When SnNa2K2O4 (C2/m, No. 12) is calculated with HSE06, the density is 3.550 g/cm³, the mean distance to the nearest neighbour is 2.243 Å, the lattice constant a is 12.40 Å, the lattice constant b is 3.405 Å, the lattice constant c is 8.632 Å and the β of the conventional cell is 128.0 °.

When SnGe4Pb7 (P3m1, No. 156) is calculated with r2SCAN, the density is 9.001 g/cm³, the mean distance to the nearest neighbour is 2.922 Å, the lattice constant a is 3.454 Å, the lattice constant c is 33.20 Å and the mean distance from the Pb site to its 4 nearest neighbours is 3.331 Å.

We ran r2SCAN on MgSc2O4 (R3m, No. 160) and found that its density is 3.482 g/cm³, its mean distance to the nearest neighbour is 2.017 Å, its lattice constant a is 3.387 Å, its lattice constant c is 25.66 Å and its mean distance from the Mg site to its 4 nearest neighbours is 1.999 Å.

We ran r2SCAN on Ga2In2P3As (Cmm2, No. 35) and found that its density is 4.738 g/cm³, its mean distance to the nearest neighbour is 2.441 Å, its lattice constant a is 8.064 Å, its lattice constant b is 8.090 Å, its lattice constant c is 5.769 Å and its mean distance from the As site to its 4 nearest neighbours is 2.524 Å.

We ran PBEsol on ordered Ga0.5Al0.5N (P3m1, No. 156) and found that its density is 4.731 g/cm³, its mean distance to the nearest neighbour is 1.910 Å, its lattice constant a is 3.148 Å, its lattice constant c is 5.100 Å and its mean distance from the Ga site to its 4 nearest neighbours is 1.942 Å.

When Rh3Zn (P4/mmm) is calculated with r2SCAN, the density is 11.41 g/cm³, the mean distance to the nearest neighbour is 2.655 Å, the lattice constant a is 2.727 Å, the lattice constant c is 7.320 Å and the mean distance from the Rh site to its 12 nearest neighbours is 2.683 Å.

We ran r2SCAN on Ga2V4CN (P-3m1, No. 164) and found that its density is 6.588 g/cm³, its mean distance to the nearest neighbour is 2.171 Å, its lattice constant a is 2.903 Å, its lattice constant c is 12.75 Å and its mean distance from the V site to its 3 nearest neighbours is 2.001 Å.

We ran r2SCAN on PtRh2LuB (P4/mmm, No. 123) and found that its density is 13.39 g/cm³, its mean distance to the nearest neighbour is 2.259 Å, its lattice constant a is 4.179 Å, its lattice constant c is 4.167 Å and its mean distance from the Lu site to its 12 nearest neighbours is 2.952 Å.

When Mn6Ta3Zr2Hf (Cmmm, No. 65) is calculated with r2SCAN, the density is 11.40 g/cm³, the mean distance to the nearest neighbour is 2.662 Å, the lattice constant a is 4.383 Å, the lattice constant b is 13.14 Å, the lattice constant c is 6.243 Å and the mean distance from Hf to its 8 nearest neighbours is 2.737 Å.

Measurements on AlNb2C (P63/mmc) find a density of 6.44 g/cm³ (ceramic). When AlNb2C (R3m, No. 160) is calculated with r2SCAN, the density is 6.415 g/cm³, the mean distance to the nearest neighbour is 2.352 Å, the lattice constant a is 3.095 Å, the lattice constant c is 21.05 Å and the mean distance from the Nb site to its 3 nearest neighbours is 2.184 Å.

Experiment gives Al (phase not stated) a density of 2.7 g/cm³ (293 K, cubic). When aluminum (Al) (Cmcm, No. 63) is calculated with r2SCAN, the density is 2.599 g/cm³, the mean distance to the nearest neighbour is 2.752 Å, the lattice constant a is 2.776 Å, the lattice constant b is 8.613 Å, the lattice constant c is 2.884 Å and the mean distance from the Al site to its 8 nearest neighbours is 2.784 Å.

When MgCdHg3S5 (R3m) is calculated with r2SCAN, the density is 5.920 g/cm³, the mean distance to the nearest neighbour is 2.526 Å, the lattice constant a is 4.153 Å, the lattice constant c is 50.63 Å and the mean distance from the S site to its 4 nearest neighbours is 2.540 Å.